Computed values

compound; space group; case; method; result
Sr5Te2S3; No. 166; neutral missing sulfur atom; r2SCAN+rVV10; change in net magnetic moment per vacancy 0.00 μ_B
W2B3; No. 63; -; DFT (r2SCAN); cell volume per atom 9.4 Å^3/atom